Formula & Space group & Theory & Result \\
\hline
triclinic RbCr₂F₁₂ & P1, No. 1 & r2SCAN+U+rVV10 & states at the Fermi level per eV per atom of its element (Cr 3d) 1.88; states at the Fermi level per eV per atom of its element (F 2p) 0.27 \\
CaPd4In2Ga & R-3m & r2SCAN & states at the Fermi level per eV per atom of its element (Ca 3d) 0.26; states at the Fermi level per eV per atom of its element (Pd 4d) 0.20; states at the Fermi level per eV per atom of its element (In 5s) 0.088; states at the Fermi level per eV per atom of its element (In 5p) 0.37; states at the Fermi level per eV per atom of its element (Ga 4s) 0.062; states at the Fermi level per eV per atom of its element (Ga 4p) 0.24 \\
orthorhombic Hf₂Rh₂Al & Immm, No. 71 & r2SCAN & states at the Fermi level per eV per atom of its element (Hf 5d) 1.03; states at the Fermi level per eV per atom of its element (Rh 4d) 0.30; states at the Fermi level per eV per atom of its element (Al 3p) 0.41 \\
YAuAl2 & Cmcm & r2SCAN & states at the Fermi level per eV per atom of its element (Y 4d) 0.50; states at the Fermi level per eV per atom of its element (Au 5d) 0.064; states at the Fermi level per eV per atom of its element (Al 3p) 0.17 \\
orthorhombic TaMo₅ & Cmmm, No. 65 & r2SCAN & states at the Fermi level per eV per atom of its element (Ta 5d) 0.25; states at the Fermi level per eV per atom of its element (Mo 4d) 0.42 \\
monoclinic BiSn₄Te₂Se & P2/m, No. 10 & r2SCAN+rVV10 & states at the Fermi level per eV per atom of its element (Bi 6s) 0.020; states at the Fermi level per eV per atom of its element (Bi 6p) 0.67; states at the Fermi level per eV per atom of its element (Sn 5s) 0.16; states at the Fermi level per eV per atom of its element (Sn 5p) 0.21; states at the Fermi level per eV per atom of its element (Te 5s) 0.025; states at the Fermi level per eV per atom of its element (Te 5p) 0.35 \\
Hf3InC & Cmcm & r2SCAN & states at the Fermi level per eV per atom of its element (Hf 5d) 0.71; states at the Fermi level per eV per atom of its element (In 5s) 0.017; states at the Fermi level per eV per atom of its element (In 5p) 0.17; states at the Fermi level per eV per atom of its element (C 2p) 0.066 \\
tetragonal Ni₂PtCu & I4/mmm, No. 139 & r2SCAN & states at the Fermi level per eV per atom of its element (Ni 3d) 1.04; states at the Fermi level per eV per atom of its element (Pt 5d) 0.50; states at the Fermi level per eV per atom of its element (Cu 3d) 0.23 \\